{"compound": "Fe8Si", "space_group": "I4/mmm", "system": "(110)-oriented surface, 10.3 Å thin film", "method": "PBEsol", "net magnetic moment [μB/atom]": 2.00}